DFT results

1. Cs$_{2}$KHS$_{2}$O$_{8}$ (space group #12): r2SCAN volume 17.0 Å³/atom
2. CaGdIrPt (space group #38): PBEsol formation energy -0.69 eV/atom